{"formula": "AlIrMgLi", "sg": "R-3m", "xc": "r2SCAN", "minimum over directions of the r2SCAN phonon-limited resistivity ρ at 300 K [μΩ·cm]": 7.63}
{"formula": "AlGaBeSe4", "sg": "I-4", "xc": "Boltzmann equation in r2SCAN", "fraction of the phonon thermal conductivity carried by interband tunneling at 300 K (r2SCAN BTE) [%]": 0.0, "average κL at 300 K (BTE, r2SCAN) [W/m·K]": 12.99, "κph anisotropy (most conductive over least conductive direction) at T = 300 K in r2SCAN": 1.2, "r2SCAN phonon thermal conductivity κph in the direction of poorest heat conduction at 300 K [W/m·K]": 12.08, "mean fractional phonon linewidth ⟨Γ/ω⟩ at T = 300 K from r²SCAN [%]": 0.6}
{"formula": "Li2Al3Sn", "sg": "P4/mmm", "xc": "r2SCAN", "V/N [Å^3/atom]": 17.9}
{"formula": "TlZn2BO3Br2", "sg": "R3", "xc": "at 0 K, r2SCAN", "largest clamped electro-optic coefficient [pm/V]": 12.63, "maximum clamped electro-optic figure of merit n³r [pm/V]": 66.0, "max. n³r^S/ε (ε parallel to the field) [pm/V]": 9.49}
{"formula": "Sc2NS", "sg": "R-3m", "xc": "r2SCAN", "r2SCAN square-wire resistivity ρ (w = 8 nm, T = 300 K) [μΩ·cm]": 36.3, "phonon-limited resistivity–density product at 300 K [μΩ cm g/cm³]": 101.5}
{"formula": "Li3H2F", "sg": "Cmc2_1", "xc": "r2SCAN", "V/N [Å^3/atom]": 9.8}
{"formula": "KAs4O6Br", "sg": "P6/mmm", "xc": "vdW-DF-cx", "formation energy per atom [eV/atom]": -1.37}
{"formula": "OsZr6Sb2", "sg": "P-62m", "xc": "r2SCAN", "ρ(300 K) [μΩ·cm]": 150.9}
{"formula": "MoScC2", "sg": "R-3m", "xc": "isotropic Eliashberg theory in PBEsol", "isotropic Migdal–Eliashberg critical temperature [K]": 14.0}
{"formula": "Ca5Rh6Sb6", "sg": "Im-3m", "xc": "r2SCAN", "volumetric mass density [g/cm3]": 7.02, "energy above the lowest-energy combination of other phases [meV per atom]": 41, "cohesive energy of the solid [eV/atom]": 4.28, "density of states at the Fermi energy [per eV per atom]": 0.39}
{"formula": "ScMgAgBr6", "sg": "P312", "xc": "optB86b-vdW", "volumetric mass density [g/cm3]": 4.37, "energy above the lowest-energy combination of other phases [meV per atom]": 12}
{"formula": "BaPbSn", "sg": "P3m1", "xc": "r2SCAN", "volumetric mass density [g/cm3]": 6.92, "energy above the lowest-energy combination of other phases [meV per atom]": 7, "cohesive energy of the solid [eV/atom]": 3.37}
{"formula": "PtGeSe", "sg": "P2_13", "case": "temperature: 300", "xc": "Boltzmann equation in PET-MAD, on a structure that the potential relaxed and DFT didn't", "relative coherence contribution to the lattice thermal conductivity at 300 K (BTE, machine-learned potential) [%]": 1, "4-phonon scattering normalised by total scattering for heat-transporting modes at 300 K (phonon Boltzmann equation, MLFF) [%]": 2, "phonon MFP at 50% of cumulative κL at 300 K from the Boltzmann transport equation with an MLIP [nm]": 126.8}
{"formula": "Pd3Si", "sg": "R-3c", "xc": "r2SCAN", "solar absorptance αs (flat surface) [%]": 38, "negative of the ratio of the real to the imaginary part of the permittivity at 633 nm": 0.29, "reflectance (633 nm) [%]": 63, "T_vis (daylight, 10 nm thick film) [%]": 23, "633 nm reflectivity contrast between light polarizations [points]": 4, "avg. imaginary dielectric constant from band-to-band transitions (800–2500 nm)": 56.4}
{"formula": "Mo6AgS8", "sg": "R-3", "xc": "r2SCAN+rVV10", "ħω_p (max) [eV]": 1.96, "ratio of the largest to the intermediate principal plasma frequency": 1.2}
{"formula": "ZrBrCl2", "sg": "Cmcm", "xc": "r2SCAN", "optical transmission window width above the lowest-energy plasmon [eV]": 2.24, "energy width of the hyperbolic regime [eV]": 1.85, "C*": 34, "perceptual lightness L*": 50, "color coordinate a*": 25, "CIE 1976 colour parameter b*": 23}